Calculations on Li2NiF6 in P4_2/mnm with r2SCAN+rVV10 yield a volumetric mass density of 3.56 g cm⁻³, a decomposition energy (negative if stable) of 9 meV atom⁻¹ and an atomisation energy per atom of 3.96 eV/atom. Calculations on Ni3O2(PO4) in P-3m1 with DFT (PBE) yield a volumetric mass density of 5.16 g cm⁻³, a decomposition energy (negative if stable) of 146 meV atom⁻¹, an atomisation energy per atom of 4.77 eV/atom and a density of states at the Fermi level of 0.45 per eV per atom.